First-principles data

crystal, case, functional, remark, reverse barrier [eV]
Ga dangling bond back-bonded to three N atoms near the interface of Si3N4 on the polar faces of GaN, "0.6 Å into the GaN from interface 1, the Ga face, (0001), of GaN against Si3N4, total charge 0, reaction: Ga-H + HF → Ga-F + H2", HISS, one path at one site in one model; not checked against measurements, 0.97